According to DFT (LDA), Br4I3Cl (Imm2) has a bulk elastic modulus of 17 GPa.

At the hybrid DFT (HSE06) level, Pb4CdTeSe4 (I4/m) shows a ΔEf of -0.56 eV/atom.

At the DFT-PBEsol level, Na2Be2PAs (P-6m2) shows a lowest q = 0 optical phonon frequency ν_opt (minus sign if imaginary) of 81.80 cm^-1, an ε∞ (isotropic average) of 7.942 and a static refractive index n(0) averaged over directions of 2.818.

At the hybrid DFT (HSE06) level, HgAl4As4S (R3m) shows a cell volume per atom of 23.4 Å³ per atom.

At the PET-OMat-S (machine-learned potential) level, rhombohedral Al3Ga2In2Sb7 (No. 160) shows a ΔEf of -0.12 eV/atom.

According to AM05, cubic Cu3Pt (No. 221) (+2.4% biaxial strain parallel to (001)) has a cell volume per atom of 12.4 Å³ per atom.

At the SevenNet-0 (machine-learned potential) level, monoclinic Ti3NbSi2Ge2 (No. 6) shows a lowest q = 0 optical phonon frequency ν_opt (minus sign if imaginary) of 94.79 cm^-1.

According to DFT-PBEsol, monoclinic MoWTaHf (No. 6) (in the unit cell of TiTaWMo) has a λ of 0.629 and an electron mean free path at 300 K of 5.488 nm.